Simulation summary

Sc$_6$RhTe$_2$ in No. 189, temperature: 1200 by PET-OMat, by classical dynamics at 300 K → coefficient of linear thermal expansion (CLTE) at 300 K from MD simulations using a universal machine-learning potential 14.8 10⁻⁶/K
SrGa$_4$ in No. 139, temperature: 1200 by PET-MAD, by classical dynamics at 300 K → coefficient of linear thermal expansion (CLTE) at 300 K from MD simulations using a universal machine-learning potential 24.7 10⁻⁶/K